DFT results

We ran DFT-r2SCAN on Li2Na3O6Re [#12] and found that its atomic volume is 10.4 Å³ per atom.